Calculated properties

crystal; symmetry; system; theory; remark; hole mass in HSE06, in the heaviest direction [mₑ]
AlSi3C3N; Pmn21; carriers: holes; HSE06; or more; 50
Be2Ga5P5Se2; Pmn21; -; HSE06; or more; 50